First-principles data

With PBEsol, we obtain for a substitutional C impurity at the Si site (C_Si) (site 1 of 7) in ordered Sn0.25Ge0.3125Si0.4375 in Cm, #8 (substituted fraction x = 1/14) a density of states N(E) averaged over approximately EF ± 0.4 eV of 0.118 states/eV per atom.

Calculations on Sn substituting for Sb (site 2 of 3) in La2AuSb4 in P-4m2 (12.5% Sn) with vdW-DF-C09 (remark: doubtful) yield a density of states N(E) averaged over approximately EF ± 0.4 eV of 0.456 states/eV per atom.

Calculations on the (10-11) surface of hexagonal diamond silicon in P63/mmc, #194 (H-terminated 13.2 Å slab) with PBEsol yield an E_vac − E_CBM of 3.89 eV.

With PET-OMat-S+D3(BJ) (machine-learned potential), we obtain for ordered La2Te2.75S0.25 in C2, #5 an average volume per atom of 38.6 Å³ per atom.